DFT results

Crystal; Space group; Case; Functional; Remark; Result
gas-phase reaction ZnH(iBu) → Zn + isobutane; -; -; r2SCAN-D4//PBE0-D3(BJ); not checked against measurements; reaction enthalpy at 298 K -24.4 kJ/mol
amorphous Al₂O₃ with 7.2×10¹⁴ OH/cm²; -; "reaction O-H* + MoCl5 → O-MoCl4* + HCl at a full inhibitor layer of ethanol (bound by EtOH + OH* → C2H5O* + H2O; 5.4 per nm²), less one molecule per cell,, surface cell area 1.11 nm², p = 10 Pa"; transition-state theory on rev-vdW-DF2//r2SCAN+rVV10; "not checked against measurements; from a constrained structure, not a true saddle; one patch of a glass that a learned potential made; the slab has a lower form; with estimated vibrations"; log10 of the rate constant of the reaction from the adsorbed state in s⁻¹ (400 °C) -0.2
electron-induced loss of a singly charged oxygen cation from gas-phase WO₂H leaving neutral W(O)H and 2 free electrons; -; -; ωB97M-V//ωB97X-D3(BJ); not checked against measurements; thermochemical threshold energy at 0 K 21.00 eV
HfF₄(100); -; reaction Hf(NMe2)2* + F* + Ga(NMe2)3(g) → Hf(NMe2)3* + GaF(NMe2)2(g) at a top Hf atom (originally bonded to 6 F), cell area 1.52 nm²; HSE06-D3(BJ)//r2SCAN+rVV10; "not checked against measurements; a state may be metastable"; reaction energy of the ligand's uptake 1.41 eV
nickel disilicide; Fm3̄m; freestanding 0.62-nm-thick (111)-oriented thin film, 6 atomic layers thick, terminated on each side by Si 0.78 Å above the next Ni plane before relaxation, ordered top-side F adsorption at 8×10¹⁴ atoms/cm²; r²SCAN; this method missed its lab check on elements' work functions; work function (mean of the top and bottom faces) 6.15 eV
electron-induced loss of a singly charged chlorine cation from gas-phase BCl₂(NSi₂H₆) leaving neutral BCl(NSi₂H₆) and 2 free electrons; -; -; r2SCAN-D4//ωB97X-D3(BJ); not checked against measurements; thermochemical threshold energy at 0 K 18.00 eV
zinc-blende aluminum arsenide; F4̄3m; vacancy–vacancy defect pair (Va_Al–Va_As), charge-state-specific ground-state geometry; DD-r2SCAN; not checked against measurements; "relaxation volume (charge -2, Fermi level at the valence band top) -25.1 Å³; relaxation volume (charge -2, Fermi level at the conduction band bottom) -19.3 Å³; slope of the formation energy with tensile biaxial strain in the (001) plane (charge -2, Fermi level at the valence band top) 128 meV/%; slope of the formation energy with tensile strain under uniaxial stress along [110] (charge -2, Fermi level at the valence band top, minimum over orientations) 46 meV/%; slope of the formation energy with tensile strain under uniaxial stress along [110] (charge -2, Fermi level at the valence band top, maximum over orientations) 81 meV/%"
4H-SiC; P63mc; Y on Si's site, on the 2a site with 4 C neighbours at a mean 1.88 Å; r²SCAN; the spin is unsure; "unpaired electrons (charge +1) 2; unpaired electrons (charge 0) 1; unpaired electrons (charge -1) 0.0; local moment on the Y atom (charge +1, in its PAW sphere) 0.36 μB; local moment on the Y atom (charge 0, in its PAW sphere) 0.18 μB"
dication [Ce(C₃H₃O₄)(OH)(H₂O)₆]²⁺ in water; -; "square antiprismatic, singlet, ligand bound by 1 carboxyl O, protonated at carboxyl O; ligand, in any protonation state: malonate"; ωB97M-V/SMD//B3LYP-D4 with no outer waters; -; "Wiberg bond order from Ce to the ligand's carboxyl O 0.66; Wiberg bond order from Ce to hydroxide 1.34; lowest Wiberg bond order from Ce to water 0.33; highest Wiberg bond order from Ce to water 0.42"
wurtzite GaN with Sr on 4.17% of the cation sites and Zr on 4.17% of the cation sites; -; stress-free, one quasi-random Ga44Sr2Zr2N48 cell; r2SCAN+rVV10; -; "mean Born effective charge of Ga (perpendicular to c) 2.66 e; mean Born effective charge of Ga (along c) 2.80 e; mean Born effective charge of Sr (perpendicular to c) 2.30 e; mean Born effective charge of Sr (along c) 2.41 e; mean Born effective charge of Zr (perpendicular to c) 3.81 e; mean Born effective charge of Zr (along c) 4.35 e"
OH-terminated m-HfO₂(1̄11) (terminal OH: 2.3 nm⁻², bridging OH: 2.3 nm⁻²); -; "N atom (bonded to 2 C and Zr; accepting an H bond from O; one of 2 alike) of intact adsorbed ZrCp(NMe2)3, θ = 0.76 nm⁻²"; r2SCAN ΔSCF on r2SCAN+rVV10 geometries; not checked against measurements; "core-level N 1s binding-energy shift (relative to N bonded to 2 C and Zr in gaseous ZrCp(NMe2)3) 0.24 eV; initial-state part of the N 1s shift (relative to N bonded to 2 C and Zr in gaseous ZrCp(NMe2)3) 1.23 eV; final-state (screening) part of the N 1s shift (relative to N bonded to 2 C and Zr in gaseous ZrCp(NMe2)3) -0.99 eV"
the reaction CO2* → CO* + O* on Ni/Si-terminated NiSi(010) (axes b < a < c); -; -; rev-vdW-DF2; not checked against measurements; reaction energy (each species adsorbed separately) -0.67 eV
In-Ga-Zn oxide (amorphous, 1:1:4 metal atomic ratio); -; "Zn atom (bonded to 5 O; 2.46 Å from the defect) at interstitial H (charge -1; as H on metal; nearest metals Ga at 1.6 Å, In at 2.2 Å, Zn at 2.5 Å, In at 3.4 Å and Ga at 3.5 Å)"; LAK on r2SCAN geometries; "such values missed their lab check; a learned potential made the glass; usually not the lowest form at this charge; includes a lasting rearrangement of the glass"; quadrupole coupling C_Q of ⁶⁷Zn -15.2 MHz
clean antimony-terminated silicon (001) surface, 2×1; -; neutral Al atom on Si's site, surface supercell of 2.36 nm²; RPBE//r2SCAN+rVV10; r2SCAN+rVV10 missed its lab check; "segregation energy from the ninth atomic layer to the second atomic layer (negative if favourable) -0.54 eV; segregation energy from the ninth atomic layer to the third atomic layer (between the dimer rows) (negative if favourable) -0.36 eV; segregation energy from the ninth atomic layer to the fourth atomic layer (between the dimer rows) (negative if favourable) -0.23 eV; segregation energy from the ninth atomic layer to the fourth atomic layer (under a dimer row) (negative if favourable) 0.12 eV; segregation energy from the ninth atomic layer to the sixth atomic layer (negative if favourable) -0.02 eV"
surface reaction CH₃CH₂CH* → CH₃CH₂C* + H* on the Ni-terminated δ-Ni₂Si(100) surface (axes b < a < c); -; -; optB88-vdW//rev-vdW-DF2; the same calculation in rev-vdW-DF2 missed its lab check; activation barrier from the adsorbed reactant 0.80 eV
a Si dangling bond (backed by two Si and one O) with P in place of the Si near the interface of HfO2 on Si(001); -; 0.5 Å into the Si from interface 1, the upper (001) face of Si against HfO2; HSE; one site in one model; "net spin moment (charge state -1) 1 μB; length of the P atom's shortest bond, to Si (charge state -1) 2.259 Å; intrinsic atomic orbital (IAO) charge of the P atom (charge state -1) -0.15 e; largest Hirshfeld spin of one atom, on P (charge state -1) 0.66 μB"